rev-vdW-DF2 run on Ta in place of one Mo atom 1.1 Å below the Si-terminated tetragonal MoSi2(112) surface finished: Ta–Mo NN distance = 3.24 Å